First-principles data

HSE run on (010)-oriented GeSiCSn surface (space group #25), 5.6 Å thick film (remark: doubtful: it includes the strain energy of another functional's geometry) finished: surface energy = 1.27 J/m²
r²SCAN run on (100)-oriented orthorhombic perovskite CaHfS3 surface, 10.4 Å thick film finished: surface energy = 0.73 J/m²